An aluminum vacancy defect (VAl) in rhombohedral BiAlO3 (No. 161) (under the most favorable growth conditions for the defect) was studied in r2SCAN with HSE06 band edges (remark: further charges may be stable), where its ΔEf(q = -1) with the Fermi energy at the VBM equals 5.80 eV and its ΔEf(q = -3) with the Fermi energy at the VBM equals 7.37 eV. A substitutional barium impurity at the silicon site (BaSi) in 4H-SiC (position 2a, x/a = 0, y/b = 0, z/c = 0) was studied in r2SCAN with HSE06 band edges, where its no-phonon line energy for hole trapping by the defect in charge state -1 equals 1.65 eV, its relaxation energy for hole capture in charge state -1 equals 0.29 eV, its mean phonon energy ħω for hole capture at q = -1 equals 76 meV, its classical hole capture barrier (q = -1) equals 1.56 eV, its photoluminescence peak energy for radiative recombination of a valence-band hole with the defect in charge state -1 equals 1.35 eV and its spectral width of the emission at T = 300 K (h⁺ capture, initial q = -1) equals 0.37 eV. MgZrN2 (1 0 1) (No. 141) (MgN termination above ZrN, from the bulk band edges) was studied in HSE06, where its E_vac − E_VBM equals 4.65 eV. Within r²SCAN, NiAs-type TiSe (0001) (a half-occupied layer of Se termination above Ti) is found to have a Se surface-atom displacement along the outward normal, referenced to the slab center of -0.06 angstrom. A substitutional fluorine impurity at the sulfur site (FS) in ordered Al2CSe0.5S0.5 (No. 82) was studied in HSE06, where its (+1/0) defect level above the top of the valence band equals 2.24 eV and its (+1/0) defect level below the bottom of the conduction band equals 0.04 eV. Within r²SCAN, Lu4Zr3O12 (1 -3 2) (No. 1) (O termination above Lu4Zr3O11, from the bulk band edges) is found to have an EA of 1.17 eV. Within r2SCAN with HSE06 band edges, N on B's site in Ba2BN2F (Pnma) (in the growth that favours it most) (remark: further charges may be stable) is found to have a defect formation enthalpy with the Fermi energy at midgap of 1.27 eV. The (100) surface of Y5Ru2O12 (C2/m) (ending in Y over Y and 2 O, from the bulk band edges) was studied in HSE06, where its EA equals 1.97 eV. Within r2SCAN+rVV10, a random alloy of AgInSe1.792S0.208 (I-42d) is found to have a ΔE_mix of 0.8 meV per atom, a regular solution parameter Ω of 0.018 eV per shared site, a crystal density of 5.66 g/cm³ and a volume expansion relative to Vegard's rule of -0.1 %. A neutral silicon vacancy defect (VSi) in Ba3SiI2 (No. 70) (under silicon-rich conditions) was studied in r2SCAN+rVV10, where its defect formation energy (no ionic relaxation) equals 1.67 eV and its change in total magnetic moment equals 0.0 Bohr magnetons. Within HSE06, antisite tin on the copper sublattice (SnCu) in kesterite Cu2BeSnSe4 (2c position, (x, y, z) = (0, 0.5, 0.25)) (remark: further charges may be stable) is found to have a (+3/+2) defect level above the top of the valence band of 0.08 eV, a (+3/+2) defect level below the bottom of the conduction band of 1.11 eV, a (+2/+1) defect level above the top of the valence band of 0.27 eV, a (+2/+1) defect level below the bottom of the conduction band of 0.92 eV, a (+1/0) defect level above the top of the valence band of 1.19 eV and a (+1/0) defect level below the bottom of the conduction band of 0.01 eV. A neutral Zn vacancy in Zr3Zn3N (Fd-3m) (site 32e at 0.21 0.21 0.21, Zn-rich) was studied in r²SCAN, where its formation energy equals 2.24 eV.